Calculated properties

Formula  Symmetry  Case  Method  Remark  Total spin magnetic moment of the cell [μ_B]  Largest local magnetic moment (spin contribution) [μ_B]
Ga₃NO₃  R-3m  neutral Ga vacancy (VGa) (next to 6 O), 28-atom simulation cell  RPBE  doubtful  0.250  0.094
cubic O₂Zr  Fm-3m  neutral Li interstitial defect (Liᵢ), 24-atom simulation cell  GGA-PBE  -  1.001  0.093
zincblende GaP  -  neutral Ga vacancy (VGa), 32-atom simulation cell  GGA-PBE  doubtful: the moment doesn't fit the electron count, so bands are partly filled on this k-mesh  1.877  0.135
Al3As2Sb  I-4m2  neutral As vacancy, 30-atom cell  GGA-PBEsol  doubtful: the moment doesn't fit the electron count, so bands are partly filled on this k-mesh  0.873  0.027